Ni2GaP, (010) thin film, thickness ≈ 8 Å, indices referred to the ordered cell; GGA-PBEsol; electronic density of states near the Fermi level (within about 0.2 eV): 0.564 states/eV per atom
tetragonal Sc5Ru4Au (P4/mmm, no. 123); GGA-PBEsol; electronic density of states near the Fermi level (within about 0.2 eV): 0.575 states/eV per atom; G_H: 60.61 GPa; VRH Young's modulus: 159.7 GPa; elastic tensor component C11: 260.1 GPa; elastic tensor component C12: 87.43 GPa; elastic tensor component C13: 96.89 GPa
Ti6AuGa5 (Immm), (001) surface, 17.7 Å film; HSE; electronic density of states near the Fermi level (within about 0.2 eV): 0.567 states/eV per atom
LaNb2Al4 (I4/mmm), (100) surface, 14.0 Å film; HSE03; electronic density of states near the Fermi level (within about 0.2 eV): 0.560 states/eV per atom
rhombohedral FeCu2Al4 (R-3m, no. 166); GGA-PBEsol; electronic density of states near the Fermi level (within about 0.2 eV): 0.348 states/eV per atom
tetragonal CoPtCu (P4mm, no. 99); r2SCAN+rVV10; electronic density of states near the Fermi level (within about 0.2 eV): 0.641 states/eV per atom; near-E_F spin polarization: -46.79 %; largest local magnetic moment (spin contribution): 2.101 Bohr magnetons
Y3Sb2Te (P-3m1), (11-20) surface, 8.6 Å film; r²SCAN; electronic density of states near the Fermi level (within about 0.2 eV): 0.514 states/eV per atom
triclinic V3Mo3Al (010) surface (P-1, no. 2), 11.3 Å thick layer; r²SCAN; electronic density of states near the Fermi level (within about 0.2 eV): 0.766 states/eV per atom
RbCuFCl2 (I4/mcm), (100) surface, 10.9 Å film; r²SCAN (remark: doubtful: the k-mesh, or the interpolation on it, may be too coarse); electronic density of states near the Fermi level (within about 0.2 eV): 0.224 states/eV per atom
monoclinic NbW4 (100) surface (C2/m, no. 12), 13.0 Å thick layer; HSE; electronic density of states near the Fermi level (within about 0.2 eV): 0.434 states/eV per atom
tetragonal CaAuZn3 (100) surface (I4mm, no. 107), 4.1 Å thick layer; HSE03 (remark: doubtful); electronic density of states near the Fermi level (within about 0.2 eV): 0.425 states/eV per atom
cubic MgRh2Si (Fm-3m, no. 225); MVS; electronic density of states near the Fermi level (within about 0.2 eV): 0.351 states/eV per atom; ⟨v_F⟩: 4.727 10⁵ m/s
tetragonal Zr4N5 (100) surface (I4/m, no. 87), 3.6 Å thick layer; GGA-PBEsol; electronic density of states near the Fermi level (within about 0.2 eV): 0.161 states/eV per atom
Ir2Cu3Al3 (P3m1), (11-20) surface, 4.2 Å film; HSE; electronic density of states near the Fermi level (within about 0.2 eV): 0.339 states/eV per atom
TiIr, (010) thin film, ~8 Å thick ({110} of the parent tetragonal lattice); r²SCAN; electronic density of states near the Fermi level (within about 0.2 eV): 0.795 states/eV per atom
tetragonal FePd2Au (110) surface (P4/mmm, no. 123), 5.9 Å thick layer; r²SCAN; electronic density of states near the Fermi level (within about 0.2 eV): 0.498 states/eV per atom; near-E_F spin polarization: -43.92 %; largest local magnetic moment (spin contribution): 3.574 Bohr magnetons
GaAl2PAs2 (Immm); v2-sregTM; electronic density of states near the Fermi level (within about 0.2 eV): 0.399 states/eV per atom
orthorhombic NiS2 (100) surface (Pnnm, no. 58), 9.0 Å thick layer; r2SCAN+rVV10; electronic density of states near the Fermi level (within about 0.2 eV): 0.749 states/eV per atom
monoclinic Ba5Mg (100) surface (C2/m, no. 12), 13.6 Å thick layer; HSE; electronic density of states near the Fermi level (within about 0.2 eV): 1.335 states/eV per atom
tetragonal Ga2SbS4 (100) surface (I4/m, no. 87), 14.4 Å thick layer; SCAN; electronic density of states near the Fermi level (within about 0.2 eV): 0.663 states/eV per atom
tetragonal FePt2 (101) surface (I41/amd, no. 141), 7.6 Å thick layer; GGA-PBEsol; electronic density of states near the Fermi level (within about 0.2 eV): 1.032 states/eV per atom; near-E_F spin polarization: -27.34 %; largest local magnetic moment (spin contribution): 3.176 Bohr magnetons
hexagonal Hf6AuAs2 (P-62m, no. 189); rev-vdW-DF2; electronic density of states near the Fermi level (within about 0.2 eV): 0.581 states/eV per atom
trigonal RuI3 (P-31m, no. 162), free-standing 2D crystal, 2-layer slab; MGGAC; electronic density of states near the Fermi level (within about 0.2 eV): 0.607 states/eV per atom; near-E_F spin polarization: -97.88 %; largest local magnetic moment (spin contribution): 0.666 Bohr magnetons
rhombohedral Ti2VMoC4 (11-20) surface (R3m, no. 160), 7.5 Å thick layer; r²SCAN; electronic density of states near the Fermi level (within about 0.2 eV): 0.391 states/eV per atom